Simulation summary

dissociation of adsorbed O3 into O2* and O* on Ir(111) bearing 1.9 hexafluoroacetylacetonate per nm², 1.61 nm² cell, hfac: hexafluoroacetylacetonate by RPBE//rev-vdW-DF2 (remark: not checked against measurements; the layer rearranges into a higher form than its reference, and a lower one may exist; an adsorbed state may be short-lived; it may split as it lands) -> ΔE_rxn (species adsorbed separately) -2.25 eV